[r2SCAN with HSE06 band edges] 3C-SiC in F-43m, Re on Si's site: unpaired electron number in the q = +3 state = 0.00, unpaired electron number in the q = +2 state = 1, unpaired electron number in the q = +1 state = 2, unpaired electron number in the q = 0 state = 1